Simulation summary

triclinic CaGe2O5
functional: r2SCAN
largest phonon frequency in the Brillouin zone: 891 cm^-1
average phonon wavenumber: 402 cm^-1
Debye temperature from the mean lattice vibrational frequency: 771 K
width of the widest forbidden frequency range between phonon bands: 51 cm^-1
zero-point energy correction: 74.8 meV atom⁻¹
constant-volume specific heat capacity at 298 K: 0.546 J/(g K)

BaCaGa4O8 (P-31m)
functional: r2SCAN
largest phonon frequency in the Brillouin zone: 884 cm^-1
highest zone-centre LO frequency: 884 cm^-1
average phonon wavenumber: 344 cm^-1
Debye temperature from the mean lattice vibrational frequency: 660 K
width of the widest forbidden frequency range between phonon bands: 127 cm^-1
zero-point energy correction: 63.9 meV atom⁻¹

HgP2 (P63/mmc)
functional: r2SCAN+rVV10
largest phonon frequency in the Brillouin zone: 538 cm^-1
average phonon wavenumber: 202 cm^-1
Debye temperature from the mean lattice vibrational frequency: 388 K
width of the widest forbidden frequency range between phonon bands: 153 cm^-1
zero-point energy correction: 37.6 meV atom⁻¹
constant-volume specific heat capacity at 298 K: 0.253 J/(g K)

TiO(SO4)·H2O (P212121)
functional: r2SCAN
largest phonon frequency in the Brillouin zone: 3601 cm^-1
highest zone-centre LO frequency: 3593 cm^-1
average phonon wavenumber: 719 cm^-1
Debye temperature from the mean lattice vibrational frequency: 1380 K
width of the widest forbidden frequency range between phonon bands: 1833 cm^-1
zero-point energy correction: 133.8 meV atom⁻¹

GaZrSbO6 (P42nm)
functional: r2SCAN
largest phonon frequency in the Brillouin zone: 804 cm^-1
average phonon wavenumber: 382 cm^-1
Debye temperature from the mean lattice vibrational frequency: 733 K
width of the widest forbidden frequency range between phonon bands: 0 cm^-1
zero-point energy correction: 71.1 meV atom⁻¹
constant-volume specific heat capacity at 298 K: 0.440 J/(g K)

K3MoO3(PO4) (C2/m)
functional: r2SCAN
largest phonon frequency in the Brillouin zone: 1184 cm^-1
highest zone-centre LO frequency: 1184 cm^-1
average phonon wavenumber: 377 cm^-1
Debye temperature from the mean lattice vibrational frequency: 723 K
width of the widest forbidden frequency range between phonon bands: 201 cm^-1
zero-point energy correction: 70.1 meV atom⁻¹

Sr3YIrO6 (R-3c)
functional: r2SCAN
largest phonon frequency in the Brillouin zone: 601 cm^-1
highest zone-centre LO frequency: 601 cm^-1
average phonon wavenumber: 287 cm^-1
Debye temperature from the mean lattice vibrational frequency: 551 K
width of the widest forbidden frequency range between phonon bands: 14 cm^-1
zero-point energy correction: 53.5 meV atom⁻¹

Y2ScAlO6 (P21/c)
functional: r2SCAN
largest phonon frequency in the Brillouin zone: 721 cm^-1
highest zone-centre LO frequency: 721 cm^-1
average phonon wavenumber: 372 cm^-1
Debye temperature from the mean lattice vibrational frequency: 713 K
width of the widest forbidden frequency range between phonon bands: 15 cm^-1
zero-point energy correction: 69.1 meV atom⁻¹

AlTiN2 (P4/mmm)
functional: r2SCAN
largest phonon frequency in the Brillouin zone: 698 cm^-1
average phonon wavenumber: 426 cm^-1
Debye temperature from the mean lattice vibrational frequency: 817 K
width of the widest forbidden frequency range between phonon bands: 0 cm^-1
zero-point energy correction: 79.2 meV atom⁻¹
constant-volume specific heat capacity at 298 K: 0.683 J/(g K)

Na4CdP2 (R-3m)
functional: r2SCAN+rVV10
largest phonon frequency in the Brillouin zone: 389 cm^-1
highest zone-centre LO frequency: 389 cm^-1
average phonon wavenumber: 161 cm^-1
Debye temperature from the mean lattice vibrational frequency: 308 K
width of the widest forbidden frequency range between phonon bands: 64 cm^-1
zero-point energy correction: 29.9 meV atom⁻¹

Ag2PdPt3S8 (P2/m)
functional: r2SCAN
remark: may be too low, without LO-TO splitting
largest phonon frequency in the Brillouin zone: 381 cm^-1

BiGaAlSe4 (P4/nnc)
functional: r2SCAN+rVV10
largest phonon frequency in the Brillouin zone: 420 cm^-1
highest zone-centre LO frequency: 420 cm^-1
average phonon wavenumber: 162 cm^-1
Debye temperature from the mean lattice vibrational frequency: 311 K
width of the widest forbidden frequency range between phonon bands: 52 cm^-1
zero-point energy correction: 30.2 meV atom⁻¹

PrCu3Fe4O12 (Im-3)
functional: r2SCAN+U
largest phonon frequency in the Brillouin zone: 631 cm^-1
highest zone-centre LO frequency: 598 cm^-1
average phonon wavenumber: 362 cm^-1
Debye temperature from the mean lattice vibrational frequency: 694 K
width of the widest forbidden frequency range between phonon bands: 14 cm^-1
zero-point energy correction: 67.3 meV atom⁻¹

SrTm2O4 (Pnma)
functional: r2SCAN
largest phonon frequency in the Brillouin zone: 631 cm^-1
highest zone-centre LO frequency: 631 cm^-1
average phonon wavenumber: 286 cm^-1
Debye temperature from the mean lattice vibrational frequency: 549 K
width of the widest forbidden frequency range between phonon bands: 27 cm^-1
zero-point energy correction: 53.2 meV atom⁻¹

MgH4S2I2 (Cmm2)
functional: r2SCAN+rVV10
largest phonon frequency in the Brillouin zone: 2580 cm^-1
highest zone-centre LO frequency: 2580 cm^-1
average phonon wavenumber: 614 cm^-1
Debye temperature from the mean lattice vibrational frequency: 1178 K
width of the widest forbidden frequency range between phonon bands: 1374 cm^-1
zero-point energy correction: 114.2 meV atom⁻¹

Mg3ZnO4 (R-3m)
functional: r2SCAN
largest phonon frequency in the Brillouin zone: 701 cm^-1
highest zone-centre LO frequency: 701 cm^-1
average phonon wavenumber: 368 cm^-1
Debye temperature from the mean lattice vibrational frequency: 706 K
width of the widest forbidden frequency range between phonon bands: 0 cm^-1
zero-point energy correction: 68.5 meV atom⁻¹

Ag4HfTe4 (I-42m)
functional: r2SCAN+rVV10
largest phonon frequency in the Brillouin zone: 196 cm^-1
highest zone-centre LO frequency: 195 cm^-1
average phonon wavenumber: 101 cm^-1
Debye temperature from the mean lattice vibrational frequency: 194 K
width of the widest forbidden frequency range between phonon bands: 23 cm^-1
zero-point energy correction: 18.8 meV atom⁻¹

ZrCu5 (F-43m)
functional: r2SCAN
largest phonon frequency in the Brillouin zone: 355 cm^-1
average phonon wavenumber: 164 cm^-1
Debye temperature from the mean lattice vibrational frequency: 315 K
width of the widest forbidden frequency range between phonon bands: 9 cm^-1
zero-point energy correction: 30.5 meV atom⁻¹
constant-volume specific heat capacity at 298 K: 0.345 J/(g K)

BaLa2ZnO5 (I4/mcm)
functional: r2SCAN
largest phonon frequency in the Brillouin zone: 649 cm^-1
highest zone-centre LO frequency: 626 cm^-1
average phonon wavenumber: 245 cm^-1
Debye temperature from the mean lattice vibrational frequency: 470 K
width of the widest forbidden frequency range between phonon bands: 52 cm^-1
zero-point energy correction: 45.6 meV atom⁻¹

La(SeO3)F (P21/m)
functional: r2SCAN
largest phonon frequency in the Brillouin zone: 879 cm^-1
highest zone-centre LO frequency: 879 cm^-1
average phonon wavenumber: 297 cm^-1
Debye temperature from the mean lattice vibrational frequency: 569 K
width of the widest forbidden frequency range between phonon bands: 135 cm^-1
zero-point energy correction: 55.2 meV atom⁻¹

yttrium scandate (YScO3) (P63cm)
functional: r2SCAN
largest phonon frequency in the Brillouin zone: 714 cm^-1
highest zone-centre LO frequency: 714 cm^-1
average phonon wavenumber: 347 cm^-1
Debye temperature from the mean lattice vibrational frequency: 666 K
width of the widest forbidden frequency range between phonon bands: 0 cm^-1
zero-point energy correction: 64.6 meV atom⁻¹

Ba3Lu4O9 (R32)
functional: r2SCAN
largest phonon frequency in the Brillouin zone: 691 cm^-1
highest zone-centre LO frequency: 691 cm^-1
average phonon wavenumber: 254 cm^-1
Debye temperature from the mean lattice vibrational frequency: 487 K
width of the widest forbidden frequency range between phonon bands: 10 cm^-1
zero-point energy correction: 47.2 meV atom⁻¹

ZrAl8C7 (R-3m)
functional: r2SCAN
remark: may be too low, without LO-TO splitting
largest phonon frequency in the Brillouin zone: 877 cm^-1

Heusler Pd2MnAl (Fm-3m)
functional: r2SCAN
largest phonon frequency in the Brillouin zone: 284 cm^-1
average phonon wavenumber: 169 cm^-1
Debye temperature from the mean lattice vibrational frequency: 325 K
width of the widest forbidden frequency range between phonon bands: 33 cm^-1
zero-point energy correction: 31.5 meV atom⁻¹
constant-volume specific heat capacity at 298 K: 0.318 J/(g K)